First-principles data

At the PW91 level, the (010) surface of orthorhombic ordered Mg0.5Zn0.5O [Pmc21] (film thickness 17.0 Å) shows an electron affinity (EA) of 4.34 eV.